Relaxed structures from a DFT study of Sb at the (10-12)[1-210] symmetric tilt grain boundary in hcp Ru

They can include metastable forms and reference structures, such as a clean host or a free molecule. Learned potentials proposed many of the starting structures, and made any amorphous part.

A slab (Ru127Sb), relaxed in r2SCAN with the first 24 atoms held:
128
Lattice="5.4082 6.3328 0 -5.4082 6.3328 0 0 0 37.48" pbc="T T F"
Ru -1.355 2.979 18.369
Ru 1.349 2.979 18.369
Ru -1.355 9.312 18.369
Ru 1.349 9.312 18.369
Ru -4.059 5.704 19.002
Ru -1.355 5.704 19.002
Ru 1.349 5.704 19.002
Ru 4.053 5.704 19.002
Ru -0.003 1.263 20.306
Ru -2.707 3.853 20.322
Ru -0.003 3.853 20.322
Ru 2.701 3.853 20.322
Ru -2.707 7.596 20.306
Ru -0.003 7.596 20.306
Ru 2.701 7.596 20.306
Ru -0.003 10.186 20.322
Ru -4.059 5.711 21.623
Ru -1.355 5.711 21.623
Ru 1.349 5.712 21.623
Ru 4.053 5.711 21.623
Ru -1.355 2.977 22.276
Ru 1.349 2.977 22.276
Ru -1.355 9.31 22.276
Ru 1.349 9.31 22.276
Ru -4.06 6.787 6.494
Ru -1.356 6.787 6.494
Ru 1.348 6.787 6.494
Ru 4.052 6.787 6.494
Ru -0.002 2.44 7.449
Ru -2.706 8.773 7.449
Ru -0.002 8.773 7.449
Ru 2.702 8.773 7.449
Ru -2.707 5.087 7.918
Ru -0.003 5.088 7.918
Ru 2.702 5.087 7.918
Ru -0.003 11.42 7.918
Ru -4.059 7.073 8.953
Ru -1.355 7.073 8.954
Ru 1.349 7.073 8.954
Ru 4.053 7.073 8.954
Ru -1.354 3.337 9.518
Ru 1.35 3.337 9.518
Ru -1.354 9.669 9.518
Ru 1.35 9.669 9.518
Ru -2.707 5.331 10.548
Ru -0.003 5.331 10.548
Ru 2.702 5.331 10.548
Ru -0.003 11.664 10.548
Ru -0.002 1.6 11.077
Ru -2.707 7.932 11.077
Ru -0.002 7.932 11.077
Ru 2.702 7.932 11.077
Ru -1.355 3.616 12.142
Ru 1.349 3.616 12.142
Ru -1.355 9.949 12.142
Ru 1.349 9.949 12.142
Ru -4.059 6.198 12.647
Ru -1.355 6.198 12.647
Ru 1.349 6.198 12.647
Ru 4.053 6.198 12.647
Ru -0.003 1.875 13.702
Ru -2.707 8.207 13.702
Ru -0.003 8.207 13.702
Ru 2.701 8.207 13.702
Ru -2.707 4.469 14.236
Ru -0.003 4.469 14.236
Ru 2.701 4.469 14.236
Ru -0.003 10.802 14.236
Ru -4.059 6.484 15.287
Ru -1.355 6.484 15.287
Ru 1.349 6.484 15.287
Ru 4.053 6.484 15.287
Ru -1.355 2.74 15.787
Ru 1.349 2.74 15.787
Ru -1.355 9.074 15.788
Ru 1.349 9.073 15.787
Ru -2.706 4.73 16.863
Ru -0.002 4.73 16.863
Ru 2.702 4.731 16.863
Ru -0.002 11.064 16.863
Ru -0.003 0.982 17.399
Ru -2.708 7.314 17.399
Ru -0.003 7.314 17.399
Ru 2.701 7.314 17.399
Ru -0.004 0.982 23.227
Ru -2.706 7.315 23.236
Ru -0.004 7.315 23.236
Ru 2.701 7.315 23.227
Ru -2.705 4.737 23.762
Ru -0.004 4.737 23.762
Ru 2.701 4.734 23.761
Ru -0.002 11.067 23.761
Ru -1.355 2.738 24.863
Ru 1.348 2.745 24.859
Ru -1.355 9.073 24.86
Ru 1.35 9.078 24.859
Ru -4.059 6.484 25.336
Ru -1.355 6.484 25.335
Ru 1.349 6.484 25.336
Ru 4.053 6.497 25.34
Ru -2.715 4.464 26.391
Ru 0.005 4.464 26.391
Ru 2.698 4.474 26.383
Ru -0.001 10.807 26.383
Ru -0.003 1.86 26.939
Ru 2.702 8.193 26.939
Ru -2.704 8.206 26.953
Ru -0.005 8.206 26.953
Ru -4.04 6.216 27.966
Ru -1.355 6.218 27.971
Ru 1.331 6.215 27.966
Ru 4.054 6.199 27.981
Ru -1.356 3.599 28.515
Ru 1.357 3.626 28.528
Ru -1.355 9.986 28.492
Ru 1.34 9.958 28.528
Ru -2.731 7.899 29.541
Ru 0.022 7.898 29.541
Ru 0.013 1.63 29.58
Ru 2.685 7.962 29.581
Ru -2.706 5.287 30.028
Ru 0 5.288 30.028
Ru 2.655 5.379 30.009
Ru 0.046 11.712 30.009
Ru -1.354 3.32 30.969
Ru 1.287 3.323 31.024
Ru 1.415 9.655 31.023
Sb -1.354 9.618 31.293

A slab (Ru127Sb), relaxed in r2SCAN with the first 24 atoms held:
128
Lattice="5.4082 6.3328 0 -5.4082 6.3328 0 0 0 37.48" pbc="T T F"
Ru -1.355 2.979 18.369
Ru 1.349 2.979 18.369
Ru -1.355 9.312 18.369
Ru 1.349 9.312 18.369
Ru -4.059 5.704 19.002
Ru -1.355 5.704 19.002
Ru 1.349 5.704 19.002
Ru 4.053 5.704 19.002
Ru -0.003 1.263 20.306
Ru -2.707 3.853 20.322
Ru -0.003 3.853 20.322
Ru 2.701 3.853 20.322
Ru -2.707 7.596 20.306
Ru -0.003 7.596 20.306
Ru 2.701 7.596 20.306
Ru -0.003 10.186 20.322
Ru -4.059 5.711 21.623
Ru -1.355 5.711 21.623
Ru 1.349 5.712 21.623
Ru 4.053 5.711 21.623
Ru -1.355 2.977 22.276
Ru 1.349 2.977 22.276
Ru -1.355 9.31 22.276
Ru 1.349 9.31 22.276
Sb 2.71 4.613 6.486
Ru -4.1 6.726 6.486
Ru -1.311 6.726 6.487
Ru 1.34 6.851 6.511
Ru 4.068 6.854 6.512
Ru -2.705 8.62 7.402
Ru 0.025 2.462 7.462
Ru -0.024 8.793 7.461
Ru 2.704 8.796 7.46
Ru -2.704 5.07 7.912
Ru 0.032 5.068 7.917
Ru -0.031 11.4 7.916
Ru -4.067 7.037 8.962
Ru -1.342 7.036 8.963
Ru 1.371 7.085 8.99
Ru 4.036 7.083 8.991
Ru -1.348 3.331 9.523
Ru 1.369 3.316 9.527
Ru -1.37 9.648 9.526
Ru 1.345 9.664 9.524
Ru -2.706 5.313 10.544
Ru 0.013 5.322 10.54
Ru 2.704 5.362 10.541
Ru -0.016 11.655 10.54
Ru 0.013 1.609 11.064
Ru -2.705 7.915 11.075
Ru -0.016 7.942 11.064
Ru 2.703 7.922 11.078
Ru -1.353 3.615 12.145
Ru 1.352 3.613 12.143
Ru -1.355 9.946 12.144
Ru 1.351 9.948 12.146
Ru -4.059 6.193 12.648
Ru -1.353 6.192 12.648
Ru 1.354 6.197 12.649
Ru 4.05 6.197 12.648
Ru -0.003 1.865 13.687
Ru -2.706 8.197 13.701
Ru 0 8.198 13.688
Ru 2.702 8.203 13.698
Ru -2.706 4.459 14.23
Ru -0.002 4.467 14.237
Ru 2.702 4.461 14.231
Ru -0.003 10.8 14.237
Ru -4.061 6.485 15.289
Ru -1.353 6.485 15.289
Ru 1.348 6.482 15.286
Ru 4.056 6.482 15.286
Ru -1.355 2.742 15.789
Ru 1.349 2.739 15.786
Ru -1.354 9.071 15.786
Ru 1.35 9.075 15.789
Ru -2.706 4.731 16.865
Ru -0.001 4.729 16.863
Ru 2.702 4.727 16.862
Ru -0.002 11.062 16.863
Ru -0.004 0.98 17.398
Ru -2.707 7.309 17.389
Ru -0.002 7.312 17.398
Ru 2.701 7.313 17.395
Ru -0.003 0.98 23.232
Ru -2.707 7.313 23.231
Ru -0.003 7.313 23.232
Ru 2.701 7.313 23.231
Ru -2.706 4.73 23.766
Ru -0.002 4.73 23.766
Ru 2.702 4.731 23.766
Ru -0.002 11.063 23.767
Ru -1.354 2.742 24.86
Ru 1.35 2.742 24.86
Ru -1.354 9.075 24.86
Ru 1.35 9.075 24.86
Ru -4.058 6.49 25.33
Ru -1.354 6.49 25.33
Ru 1.35 6.49 25.33
Ru 4.054 6.49 25.33
Ru -2.706 4.472 26.396
Ru -0.002 4.472 26.396
Ru 2.702 4.472 26.396
Ru -0.002 10.804 26.396
Ru -0.002 1.861 26.942
Ru -2.706 8.193 26.942
Ru -0.002 8.193 26.942
Ru 2.702 8.193 26.942
Ru -4.057 6.204 27.968
Ru -1.353 6.204 27.968
Ru 1.351 6.204 27.968
Ru 4.055 6.204 27.968
Ru -1.355 3.608 28.525
Ru 1.35 3.608 28.525
Ru -1.355 9.941 28.525
Ru 1.35 9.941 28.525
Ru -0.002 1.622 29.576
Ru -2.706 7.955 29.576
Ru -0.002 7.955 29.576
Ru 2.702 7.954 29.576
Ru -2.705 5.313 30.031
Ru -0.001 5.313 30.031
Ru 2.703 5.313 30.031
Ru -0.001 11.645 30.031
Ru -1.354 3.325 30.985
Ru 1.35 3.325 30.985
Ru -1.354 9.658 30.985
Ru 1.35 9.658 30.985
